| Crystal | Space group | Method | Highest spin magnetic moment among all atomic sites [μB] |
|---|---|---|---|
| orthorhombic IrNO<sub>2</sub>F<sub>6</sub> | Cmmm, no. 65 | HSE06+D3 | 1.390 |